[r²SCAN] orthorhombic tricopper germanide, isolated Se impurity: heat of solution of Se on Ge's site = 0.60 eV, heat of solution of Se on Ge's site at saturation = 1.22 eV, change of volume by one atom of Se on Ge's site = 4.7 Å³, binding energy of Se on Ge's site with a vacancy = 0.30 eV